We ran PBEsol on HSE06 geometries on the point defect Ga_As in zinc-blende GaAs (F-43m, cubic) (q = -1, S = 1/2, approximately C_3v symmetry) and found that its combined contribution of all arsenic atoms to the net spin magnetisation is 0.46 electrons and its combined contribution of all gallium atoms to the net spin magnetisation is 0.54 electrons.